gadolinium sesquioxide (No. 62) by HSE06, on the structure from r2SCAN, of the electrons alone, at long wavelengths -> real part of the refractive index 2.091, Δn 0.035; vs lab value: Gd2O3 (Ia-3): refractive index = 1.96 (single crystal, median index)
Hf5S8 (R-3m) by r²SCAN -> E_form -1.80 eV per atom
ZrAuTl (No. 216) by r²SCAN -> shear modulus 47 GPa, modulus of elasticity in tension 123 GPa
Nb₂Mo₂SiC₃ (No. 194) by r²SCAN -> computed band gap Eg 0.00 eV
NOF3 (R3m) by HSE06+D3 -> E_form -0.51 eV per atom
Ga₁₃O₆Se₉ (No. 5) by r²SCAN -> net magnetic moment μ 0.00 μB per atom
ZnBeTe₂ (No. 115) by HSE06 -> computed direct band gap 2.79 eV
CaCo₂MnO₆ (No. 8) by r²SCAN (remark: the magnetic order is undecided) -> largest local moment 2.50 μB, magnetization 0.31 T, energy advantage of parallel spin alignment over the best alternative arrangement 0.0 meV per magnetic atom